Formula & System & Method & Remark & ⁷¹Ga quadrupolar coupling constant C_Q [MHz] \\
\hline
InGaZnO4 in a low-density amorphous state at 4.75 g/cm³ & Ga atom (bonded to 4 O at 1.83 to 1.87 Å) (the lower in coupling of 2 such), melt-quench model no. 6, without defects & HSE06 on r²SCAN geometries & such values missed their lab check; a learned potential made the glass & 10.1 \\